Calculated properties

formula & symmetry & system & theory & quadrupole coupling eQVzz/h of ⁷³Ge [MHz] & net spin on the atom (in its Voronoi cell) [electrons] \\
\hline
rutile GeO2 & P42/mnm & substitutional Cu on the Ge site, charge +1, spin 2, about C2v symmetry, nucleus: Ge with 6 O at 1.82 to 1.98 Å, 2.94 Å from the atom with the most spin, mean of 2 alike & DD-PBE0 on HSE06 geometries & 22.8 & -0.009 \\